First-principles data

Compound; Space group; Case; Functional; Remark; Result
isolated Ti adatom on monolayer WS₂ under 1.5% biaxial tensile strain; -; -; rev-vdW-DF2; "the same calculation in r2SCAN+rVV10 missed its lab check on metal adatoms; a closer site of lower spin may have been missed"; E_b of the adatom relative to the free atom (negative = bound) -2.238 eV
rock-salt MgO with 8 Zn for Mg in 16 formula units; -; one quasi-random cell, stress-free, space group P1, pseudocubic axes a ≤ b ≤ c; DFT-PBEsol; the same calculation in r2SCAN+rVV10 missed its lab check; "ω_soft (E ∥ a) 358 cm-1; frequency of the b-polarised soft phonon 341 cm-1; soft-mode wavenumber along c 325 cm-1; Δε_soft/ε_ion along a 0.16; fraction of the b-axis ionic permittivity due to the soft mode 0.10; soft-mode fraction of the ionic dielectric constant along c 0.12"
corundum (Al₂O₃); -; Y–vacancy defect pair (Y_{Al}–V_{Al}), charge 0, spin 1/2, about C1 symmetry, nucleus: O with 3 Al at 1.87 to 1.98 Å, with the most spin; DFT-HSE06; a lower, rearranged state exists; l = 1 component of the spin population in the atom's PAW sphere 0.661 electrons
monoclinic ZrO₂; -; Ca–vacancy defect pair (Ca_{Zr}–V_{O}), in its lowest form at each charge; DFT-HSE06; not checked against measurements; "formation energy change ΔE_form at the VBM for defect charge -2 and a -1.5% hydrostatic change in cell volume 132 meV; formation energy change ΔE_form at the VBM for defect charge -2 and a +1.5% hydrostatic change in cell volume -102 meV; strain-induced shift in formation energy under -2% in-plane biaxial strain on (001), q = -2, E_F = E_VBM 341 meV; strain-induced shift in formation energy under +2% in-plane biaxial strain on (001), q = -2, E_F = E_VBM -290 meV; ΔE_f (q = -2, E_F = E_VBM) at -1% strain under uniaxial stress along [100] 98 meV; ΔE_f (q = -2, E_F = E_VBM) at +1% strain under uniaxial stress along [100] -99 meV"
rock-salt PbS; -; O substituting for S, with the pure elements as reservoirs; rev-vdW-DF2 with HSE06 band edges; not checked against measurements; "defect formation energy at mid-gap -0.48 eV; equilibrium charge state for a mid-gap Fermi level 0.00 e"
interstitial F in amorphous In-Ga-Zn oxide (In:Ga:Zn = 1:2:1); -; mean over 3 sites with 1 In + 1 Ga + 1 Zn around the defect's anion; DFT-HSE06; "a learned potential made the glass; not checked against measurements; a lower hop is often missed; one hop doesn't show how mobile it is"; minimum migration barrier for a single F hop in the -1 charge state 0.95 eV
near-interfacial H_i defect in the a-Al₂O₃/single-layer MoS₂ heterostructure; -; 1.0 Å into the amorphous Al2O3 from interface 1, bonded to 1 O at charge +1, bonded to 1 S at charge -1; HISS; "one site in one model; one charge is only metastable; not converged with the cell's size; its depth differs with its charge; the same calculation in HSE06 missed its lab check"; ε(+1/-1) − E_VBM (monolayer MoS₂) 2.87 eV
a-GaZnO (Ga:Zn = 2:1); -; "Ga atom (neighbours O at 1.81, 1.86 and 1.86 Å; H at 1.69 Å; nearest metal Ga at 3.01 Å; 1.69 Å from the defect) at an O vacancy holding one H (charge +1; as H on metal; the missing O was bonded to 3 Ga; nearest metals Ga at 1.8 Å, Ga at 1.9 Å, Ga at 2.8 Å, Ga at 3.5 Å and Ga at 3.7 Å)"; LAK ΔSCF on r2SCAN geometries; "not checked against measurements; a learned potential made the glass; includes a lasting rearrangement of the glass; without the cell's charged background, about 0.2 eV higher per unit of positive charge"; Ga 2p chemical shift in binding energy, referenced to the average of all Ga sites in the defect-free film 0.66 eV
atomic P on the stepped (211) facet of Rh; -; 1.4 P atoms/nm², most stable site; r2SCAN+rVV10 on rescaled rev-vdW-DF2 geometries; "the same calculation in rev-vdW-DF2 missed its lab check on pure metals; the slab may have a lower magnetic state"; phosphorus adsorption energy ΔE_ads referenced to PH₃(g) − 3/2 H₂(g) (negative values are exothermic) -3.05 eV
interstitial O in amorphous In-Ga-Zn oxide (In:Ga:Zn = 2:1:2); -; at a site where it rests at charge 0 as a peroxide ion, with O bonded to Zn at 2.10 Å, In at 2.20 Å, In at 2.23 Å, and O bonded to In at 2.30 Å, In at 2.41 Å, In at 2.44 Å; DFT-HSE06; "a learned potential made the glass; not checked against measurements, and a related check on crystals missed; a single hole may be bound too weakly; one site in one model"; effective U of the defect -1.15 eV
ZrB₂; P6/mmm; Ge in an interstitial position; optB86b-vdW on r2SCAN geometries; "not checked against measurements; may not be converged with the cell's size; it pushes an atom of B off its site"; solution energy of Ge relative to bulk Ge 8.42 eV
surface reaction NH₂* + O* → NH* + OH* on the Si-terminated Mo₅Si₃(110) surface; -; -; optB88-vdW//rev-vdW-DF2; not checked against measurements; reaction energy at infinite separation of the adsorbed species 0.54 eV
pristine Ni(111); -; ordered monolayer of the carboxylic acid C7HF5O2 (R-COOH → RCOO* + ½ H2, R = pentafluorophenyl), 2.75 molecules per nm², 1 per cell; optB88-vdW on rev-vdW-DF2 geometries; "not checked against measurements; noisy by about 0.05 eV"; bare-substrate work function 5.38 eV
m-HfO₂; -; Ba–Ba defect pair (Ba_{Hf}–Ba_{Hf}), in its lowest form at each charge; DFT-r2SCAN; not checked against measurements; "relaxation volume for q = -4, E_F at the VBM 23.8 Å³; relaxation volume ΔV_rel of the -4 charge state, Fermi energy at the conduction band edge 20.3 Å³; formation energy shift per percent of tensile biaxial (001) strain, q = -4, at E_F = E_V -809 meV/%; strain coefficient of the formation energy for uniaxial stress along [100], tension positive, charge state q = -4, E_F = VBM -241 meV/%"
bilayer of H-WSeTe (Te-W-Se from the bottom) on H-WSeTe (Se-W-Te from the bottom) in AbA CbC stacking; -; sites lettered from the bottom, anions in capitals; rev-vdW-DF2; not checked against measurements; "interlayer shear frequency ω_S in the rigid-layer model 5.8 cm-1; rigid-layer compressional mode frequency 21.0 cm-1"
[Ce(C₆H₆O₇)(H₂O)₅]2+ = [Ce(C₆H₅O₇)(H₂O)₅]+ + H+ (aqueous); -; ligand, in any protonation state: citrate; r2SCAN-D4/SMD//B3LYP-D4 with 12 explicit outer waters; "the same calculation in ωB97M-V/SMD missed its lab check; the method's mean absolute error on like measurements is 2.6 log units"; −log K_a at 25 °C -2.3
pristine wurtzite ZnO(101̄0); -; "etch step *ZnF + HF(g) → *ZnF-F + H (on 1 O), where F is shared with Zn (HF splitting its H-F bond; once the site has reacted with 1 HF), 1.34 nm² cell"; r2SCAN+rVV10; charges from the smooth valence density; "partial charge (Bader) on the reacting zinc at the transition state 1.36 e; partial charge (Bader) on the reacting oxygen at the transition state -1.29 e; partial charge (Bader) on the reacting fluorine at the transition state -0.77 e; partial charge (Bader) on the reacting hydrogen at the transition state 0.68 e"
a-SiO₂ (4.1 OH/nm²); -; band of the O-H stretch of OH bonded to Si (one mode per cell) at the reacting site after the step O-H* + (O)2Hf(C5H5)(NMe2)* → (O)3Hf(C5H5)* + HNMe2 (earlier: HfCp(NMe2)3 binds at O-H and loses NMe2 as HNMe2, then the grafted group loses NMe2 as HNMe2 to another O-H), 1.5 nm² cell; DFT-PBEsol; "such values missed their lab check in r2SCAN+rVV10; one small patch, and a learned potential made the glass; the product may have lower forms"; harmonic vibrational frequency 3718 cm-1
Mo₂C; Pbcn; Nb diffusion via vacancies, on Mo's site, paired with a vacancy of Mo, axes a < c < b, rich limits set by the pure elements or spontaneous vacancies, ignoring other compounds; optB86b-vdW on r2SCAN geometries; "the same calculation in r2SCAN missed its lab check; diffusion in real samples may be far faster"; "activation energy of diffusion with equilibrium vacancies, Mo-rich 5.33 eV; activation energy of diffusion with equilibrium vacancies, C-rich 5.05 eV"
the reaction CH3OH* → CH3O* + H* on Hf/N-terminated HfN(100); -; -; r2SCAN+rVV10//rev-vdW-DF2; the same calculation in rev-vdW-DF2 missed its lab check; "forward barrier E_a,fwd, referenced to the adsorbed reactant 0.32 eV; apparent activation barrier, referenced to the gas-phase reactant -0.71 eV"
NbC; Fm3̄m; Cl in an interstitial position, another low site, Cl takes a site of C and pushes that atom out, Cl next to 6 Nb and 13 C, host C displaced off the lattice sites, 0.10 Å from the nearest ideal C site; DFT-r2SCAN; -; "Cl LVM energy (lowest of 3 modes, fixed host) 36 meV; second-lowest of the three local vibrational mode energies of Cl (host atoms fixed) 38 meV; highest vibrational mode energy ħω of Cl (host atoms fixed) 38 meV"
substitutional fluorine impurity (F_O) in amorphous In₂O₃; -; at an O site originally bonded to In at 2.09 Å, In at 2.14 Å, In at 2.21 Å, In at 2.27 Å; HSE06 (relaxed in HSE06); "a learned potential made the glass; not checked against measurements; one site in one model"; Fermi level, counted upwards from the conduction band minimum, at which the ion takes two electrons and parts into a neutral O vacancy and a distant ion (charge +1) 0.82 eV
antiferrodistortive TiSrO₃; -; Mo substituting for Ti, charge 0, spin 1, about C4h symmetry, nucleus: Ti with 6 O at 1.88 to 1.99 Å, 3.9 Å from the atom with the most spin, mean of 2 alike; DFT-HSE06; "hardly checked against measurements for such a metal; much of the isotropic part may be the PAW potential's error; some of the distortion may be the host's own; the orbital term is left out, and may be large"; "⁴⁷Ti hyperfine matrix eigenvalue with the smallest absolute value 1.54 MHz; principal titanium-47 hyperfine parameter of intermediate magnitude 2.29 MHz; principal value of A(⁴⁷Ti) with the largest magnitude 2.29 MHz; core-polarization contribution to the ⁴⁷Ti isotropic hyperfine coupling 1.84 MHz"
a single Ru adatom on monolayer MoSe2; -; -; DFT-PBEsol; the same calculation in r2SCAN+rVV10 missed its lab check on metal adatoms; E_b of the adatom relative to the free atom (negative = bound) -3.344 eV
In vacancy close to the interface between HfO₂ and the In-terminated InAs(001) surface; -; 1.0 Å into the InAs from interface 2, the lower cation-terminated (001) face of InAs against HfO2, at a site bonded to 2 As + 2 O; DFT-HSE06; "one site in one model; one charge is only metastable; the defect moves or rebonds away from this site; includes a wider rearrangement of the stack; this method missed its lab check"; "E_t − E_v (-1/-3), a-HfO₂ 3.32 eV; E_C − E_t (-1/-3, a-HfO₂) 2.23 eV"
Si2N2O; Cmc21; B on Si's site next to N on O's site, charge +2, C1 symmetry, local vibrational mode: the highest of 2, shared by the defect's B and N; RPBE at r2SCAN's lattice; "its lab check passed, but had no case like this; the ground state's spin is unsure"; harmonic frequency 1438 cm-1
bulk CrF₃ crystal; R-3c; etch reaction CrF3(s) + 2 Hhfac(g) → CrF(hfac)2(g) + 2 HF(g); RPBE//r2SCAN+rVV10; only r2SCAN+rVV10 has a lab check's verdict; overall reaction energy per removed atom 0.86 eV
zinc-blende ZnSe; F-43m; Mn on Zn's site, in its lowest form at each charge; DD-r2SCAN; not checked against measurements; "V_rel (q = 0) 5.8 Å³; slope of the defect formation energy versus biaxial strain in the (001) plane (tensile positive) for charge state 0 -20 meV/%; ∂E_form/∂ε for [110] uniaxial loading with free lateral relaxation, tensile strain positive, charge 0 -10 meV/%"
XeF₂/MgO(100), clean surface; -; coverage 0.71 per nm², reacted: split into Xe (unbound) and 2 × F (on Mg), 2 Xe-F bonds opened; ωB97M-V//r2SCAN+rVV10; "not checked against measurements; other products may be lower"; energy of reactive adsorption from the gas phase, negative for exothermic adsorption -1.45 eV
AlTi₂C; P6₃/mmc; Ni substituting for C; RPBE on r2SCAN geometries; not checked against measurements; solution energy of Ni relative to bulk Ni and diamond 2.94 eV
reaction Ir(MeCp)(chd)* → Ir(MeCp)* + chd* on Ir(211) precovered with 5.5 H per nm²; -; 1.82 nm² cell, chd: 1,3-cyclohexadiene; harmonic transition-state theory on RPBE//rev-vdW-DF2; "an adsorbate's ring lies on the surface, and has nearly left its metal; may be too fast, as any rise to the separated fragments isn't counted"; "log10 of the forward rate constant in s⁻¹ at 200 °C 8.5; log10 of the forward rate constant in s⁻¹ at 300 °C 9.2; log10 of the forward rate constant in s⁻¹ at 400 °C 9.8"
amorphous Ga-Zn oxide (Ga:Zn = 1:5); -; "O atom (bonded to 4 Zn; 2.55 Å from the defect) at an O vacancy with one H 2.6 Å away (charge -1; as H on metal; the missing O was bonded to 1 Ga and 2 Zn; the metals nearest to the vacant site are Zn at 1.4 Å, Zn at 1.5 Å, Zn at 1.8 Å, Ga at 2.5 Å and Zn at 2.9 Å)"; DFT-r2SCAN; "such values missed their lab check; a learned potential made the glass; it may ionize in a larger cell; metals trap two of the electrons, and in HSE06 such forms are almost never as stable as charge +1"; "C_Q (e²qQ/h) of ¹⁷O -2.47 MHz; quadrupolar asymmetry parameter η_Q 0.32"